According to PBEsol+DMFT, RhPdAg4 (Pmmm) has a max. long-lived d moment (PM state) of 0.313 μ_B, a highest instantaneous on-site magnetic moment of the d electrons of 1.202 μ_B and a quasiparticle mass enhancement factor m*/mb of 1.382.